Computed values

η-MgZn2 (P63/mmc) / GGA-PBE / lattice parameter a: 5.242 angstrom / lattice constant c: 8.452 angstrom / ρ: 5.121 g/cm3 / average nearest-neighbor distance ⟨d$_{NN}$⟩: 2.728 angstrom [measured: a = 5.18 Å (hP12); MgZn2 (η', distorted Ni2In (B8_2) type, P21/m): density 4.34 g/cm³ (density from lattice constants, precipitate in Al-Zn-Mg alloy, electron diffraction)]
NaLiClBr (R3m), -2.25% uniaxial strain along [0001] / PBE+D3(BJ) / calculated E$_{g}$^dir: 4.602 eV
zirconium tungsten oxide ZrWO$_{5}$ (Pm), -3% biaxial strain in the (100) plane / GGA-PBEsol (remark: doubtful) / strain energy: 17.74 meV per atom
ordered NbSe$_{1.5}$Te$_{0.5}$ (P3m1) / PBE+D3(BJ) / atomic volume: 22.3 Å³/atom
CdZnSeTe (P3m1) / GGA-PBE / softest optical mode frequency at q = 0 (negative if unstable): 31.23 cm⁻¹
PtCo3SiS2 (R-3m) / GGA-PBEsol / atomic volume: 13.1 Å³/atom
YGa3N4 (Pm-3m) / PET-OMAD-S (machine-learned potential) / arithmetic mean of the Voigt and Reuss shear moduli: 123.2 GPa / modulus of elasticity (Hill average): 296.4 GPa / elastic modulus C$_{11}$: 295.9 GPa / elastic modulus C$_{12}$: 101.3 GPa / elastic modulus C$_{44}$: 144.3 GPa
PbSi$_{2}$CGe$_{2}$ (P3m1) / GGA-PBEsol (remark: doubtful: the cells may differ in a second way, such as a distortion that only some of them made, so their differences needn't come from the stated change) / atomic volume: 18.2 Å³/atom
ThNi2 (P6/mmm) / GGA-PBEsol / calculated bandgap energy: 0.00 eV
LaAl2GaO6 (R3) / GGA-PBEsol / softest optical mode frequency at q = 0 (negative if unstable): 128.8 cm⁻¹
ScInSe$_{2}$Te (R3m) / PET-OMat-S+D3(BJ) (machine-learned potential) / softest optical mode frequency at q = 0 (negative if unstable): 26.29 cm⁻¹
Ni3Si (Pm-3m), at 10 GPa / r²SCAN / average electron speed at the Fermi level: 1.772 10⁵ m/s
gallium aluminum phosphide Ga$_{5}$AlP$_{6}$ (Pm) / r²SCAN / calculated bandgap energy: 1.89 eV
Pd2GeSi (P21), -1.2% biaxial strain in the (001) plane / LDA / density of electronic states g(E) within roughly 0.2 eV on either side of the Fermi level: 0.283 states/eV per atom
Ti$_{3}$Se$_{2}$Te$_{4}$ (P3m1), +4.5% uniaxial strain along [11-20], other dimensions held / PBE+D3(BJ) / average nearest-neighbor distance ⟨d$_{NN}$⟩: 2.653 angstrom / min. Te–1NN distance: 2.731 angstrom / longest Te bond length in the first coordination shell: 2.808 angstrom
3R-WS2 (R3m), +2% uniaxial strain along [0001], other dimensions held / PBE+D3(BJ) / conduction-band effective mass: 0.54 m_0